DFT-r2SCAN gives an N vacancy in the near-interface region of Si3N4 on polar-face Al0.25Ga0.75N (2.3 Å from the N-face Al0.25Ga0.75N (000-1) interface (interface 2) into the amorphous Si3N4, bonded to 3 Si) (remark: one site in one model; one charge is only metastable; the glass itself may hold the carrier; the defect moves or rebonds away from this site; includes a wider rearrangement of the stack; a lower state of another sort isn't counted; not converged with the cell's size; the same calculation in HSE06 missed its lab check) a (+3/+2) charge transition level above the VBM of Al0.25Ga0.75N of 3.64 eV.